## BaPdGe3 (space group I4mm), at 2 GPa
DFT-PBEsol results
density of states within about 0.2 eV of the Fermi level: 0.372 states/eV per atom

## Ru2RhNiAl4 (space group No. 25), under uniaxial strain of -3% in the [100] direction
MACE-MPA-0 (machine-learned potential) results
energy relative to the unstrained cell: 9.971 meV/atom
uniaxial stress, positive in tension: -8.245 GPa

## GaAl3As4 (space group P-3m1)
HSE12s results
computed band gap: 0.00 eV
lab value: Ga0.25Al0.75As (alloy, F-43m): band gap 2.0 eV (300 K, indirect, Schottky barrier photoresponse)

## LaTlO3 (space group No. 194)
DFT-HSE06 results
bulk modulus: 130 GPa

## CsRbHOCl (space group No. 1), under biaxial strain of +1.5% in the (001) plane
G0W0+BSE results
binding energy of the lowest direct exciton: 1.136 eV
energy of the lowest bright exciton: 4.929 eV
refractive index at 589 nm with excitons: 1.614

## Sr2AgGa (space group No. 38)
DFT-HSE06 results
volume: 32.7 Å³ per atom

## TaPt2Ag (space group No. 139), lattice fixed to that of HfPt2Ag
BEEF-vdW results
resistivity times mean free path, ρλ (in the basal plane): 25.86 10⁻¹⁶ Ω m²
resistivity times mean free path, ρλ (along c): 21.84 10⁻¹⁶ Ω m²

## Zr4RuPd (space group No. 123)
revTPSS results
formation energy: -0.44 eV per atom

## Ca4Sc4Ga2O13 (space group No. 121)
DFT-PBEsol results
mean electronic relative permittivity: 3.169
long-wavelength refractive index (mean over directions): 1.780
birefringence (extraordinary less ordinary index): -0.004

## CdHgSTe (space group Pm)
DFT-r2SCAN results
computed band gap: 0.16 eV

## ZrMoNiSi3 (space group Amm2)
MACE-MPA-0 (machine-learned potential) results
bulk modulus: 148 GPa

## RhCu2 (space group No. 227)
DFT-PBEsol results
volume: 12.1 Å³ per atom

## 1T-palladium ditelluride, under uniaxial strain of +2% in the [11-20] direction
DFT-r2SCAN results
density of states within about 0.2 eV of the Fermi level: 0.463 states/eV per atom
mean Fermi velocity: 6.463 10⁵ m/s
energy relative to the unstrained cell: 2.633 meV/atom
uniaxial stress, positive in tension: 1.699 GPa

## Ga2AlPSb2 (space group No. 119)
DFT-PBEsol results
mean electron effective mass: 0.19 electron masses

## TaRuIrAl (space group No. 47)
SevenNet-l3i5 (machine-learned potential) results
remark: without LO-TO splitting
highest zone-center phonon frequency: 267 cm⁻¹

## Ba2Ga2O5 (space group No. 12)
DFT-PBEsol results
volume: 14.8 Å³ per atom

## HgMoO4 (space group C2/c), +2.4% biaxial strain in the (100) plane, other dimensions held
DFT-r2SCAN results
static dielectric constant: 11.5

## In4Al3P6Sb (space group No. 8)
GW (G₀W₀@PBEsol) results
computed band gap: 1.69 eV

## Ca2Pt3Au3Al4 (space group Cmmm)
r2SCAN+D3(BJ)-ATM results
remark: doubtful: the cell and its end members may not have kept one structure
energy of mixing from CaPt3Al2 and CaAu3Al2 in the P6/mmm structure: 23.13 meV/atom

## La2ZnNiO6 (space group No. 148)
DFT-PBEsol results
formation energy: -2.34 eV per atom

## Ag2Sc2SSe3 (space group C2)
PET-OMat-S (machine-learned potential) results
formation energy: -1.02 eV per atom

## W2IrCo (space group No. 139)
DFT-HSE06 results
lowest optical phonon at the zone centre (negative if imaginary): 135.7 cm⁻¹

## ErMnFe4 (space group No. 216)
PET-OMat-S (machine-learned potential) results
longitudinal speed of sound in a polycrystal: 4.247 km/s
transverse speed of sound in a polycrystal: 2.523 km/s
elastic Debye temperature: 346.4 K

## Zn2SnGeP4 (space group No. 82), sheared by +3.6% between the [100] and [001] axes
r2SCAN+D3(BJ) results
energy relative to the unstrained cell: 5.438 meV/atom
shear stress: 2.315 GPa

## copper molybdate-III
DFT (LDA) results
remark: not the ground state
net magnetic moment: 0.00 μB per atom

## rhombohedral CaC6
DFT (LDA) results
formation energy: -0.12 eV per atom

## c-boron nitride, under uniaxial strain of -0.5% in the [111] direction
DFT (LDA) results
computed band gap: 4.37 eV
lab value: unstrained BN (zincblende, F-43m): band gap 6.4 eV (300 K)

## YInSTe (space group No. 160)
DFT-PBEsol results
static dielectric constant: 24.8

## TaPtSe3Te (space group No. 8), -3.6% biaxial strain in (100), no Poisson relaxation
DFT (LDA) results
remark: doubtful: the average over energy may be far from the value at the Fermi level itself, and can even change the other way
density of states within about 0.2 eV of the Fermi level: 0.556 states/eV per atom

## SrCaOTe (space group P63mc)
vdW-DF2 results
mean electron effective mass: 0.32 electron masses

## NbB2 (niobium diboride) (space group No. 166)
DFT-r2SCAN results
density of states within about 0.2 eV of the Fermi level: 0.489 states/eV per atom
mean Fermi velocity: 4.978 10⁵ m/s
shear modulus (Hill average): 154.0 GPa
Young's modulus (Hill average): 380.4 GPa
elastic constant C11: 379.1 GPa
elastic constant C12: 164.0 GPa
lab value: NbB2 (P6/mmm): Young's modulus 630 GPa

## ZrGeO4 (zirconium germanate) (space group No. 65), under biaxial strain of +1.5% in the (001) plane
MS2 results
computed band gap: 1.69 eV